DFT results

VGa₂Al (space group #119)
functional: r²SCAN
compression modulus: 133 GPa

Y2CoPt (space group Pmc21)
functional: r²SCAN
compression modulus: 83 GPa